Simulation summary

## reaction MoH(Cp)* → MoH* + (Cp)* on Si-terminated Mo3Si(110)
r²SCAN+rVV10//rev-vdW-DF2 results
remark: the same calculation in rev-vdW-DF2 missed its lab check
E$_a$ from the adsorbed reactant: 2.63 eV